Simulation summary

IrAl in Pm-3m, hafnium on an aluminum site at an antiphase domain boundary lying on (110), with a shift of 1/2[1-11], after sliding sideways from the ideal structure; r2SCAN; Bader charge on Hf at the site closest to the fault plane 1.79 e; nearest-neighbor distance of Hf on the site nearest the fault plane 2.622 Å; Q_Bader(Hf), far from the fault 1.81 e; distance between Hf and its closest neighboring atom, far from the fault 2.653 Å; relaxation volume Ω_rel in the bulk-like region distant from the fault 9.1 Å³
wurtzite BeO in P63mc, P incorporated on the Be sublattice, charge +3; PBEsol (remark: from a small supercell, whose images affect the defect strongly); P–O interatomic distance (4 closest O neighbours) 1.56 Å
gaseous BF(OH2), name: aquafluoroboron; ωB97X-D3(BJ) (remark: the neutral has a lower form); r(B-F) 1.269 Å; r(B-O) 2.857 Å; angle F-B-O 94 degrees
gaseous BCl2(OMe), name: dichloro(methoxy)borane; B2GP-PLYP-D3(BJ)//ωB97X-D3(BJ) (remark: not checked against measurements); vertical ionisation energy (VIE) 11.48 eV; adiabatic ionization energy (AIE) 10.93 eV